DFT results

r2SCAN predicts that Li4CuCl5 (space group P21/m) has a theoretical least direct gap of 2.94 eV.
r2SCAN+U gives CrCsF6 (space group No. 160) a theoretical band gap of 0.98 eV.
r2SCAN gives BePt2Zr2Si (space group No. 31) (spin-restricted) a bulk modulus of 184 GPa.
PBE gives KMg2NiH8 (space group P-3m1) a formation energy of -0.13 eV per atom.
r2SCAN gives Mo2YKO8 (space group No. 89) a density of 4.59 g/cm³, an energy above competing phases of 74 meV/atom and a cohesive energy of 5.81 eV/atom. Experiment gives Mo2YKO8 (orthorhombic, Pbcn) a density of 4.1 g/cm³ (directly measured).
r2SCAN gives Al2Ga3As5 (space group No. 119) a formation energy of -0.52 eV per atom.
r2SCAN gives Pt3LaSi2 (space group No. 191) a magnetic moment of 0.00 μB per atom.
r2SCAN gives Ce2Cr4Al3C3 (space group C2/m) a density of 5.85 g/cm³, an energy above competing phases of -15 meV/atom, a cohesive energy of 4.91 eV/atom and a states at Fermi level of 0.31 per eV per atom.